| formula | symmetry | theory | TaPd₆Al–TaNi₆Al mixing energy (P4/mmm endmembers as reference) [meV/atom] |
|---|---|---|---|
| tetragonal Al1 Ni5 Pd1 Ta1 | P4/mmm | PET-OMat-S (machine-learned potential) | 56.14 |